DFT results

## LaNbS$_4$ (P2/c)
HSE results
computed band gap: 1.7 eV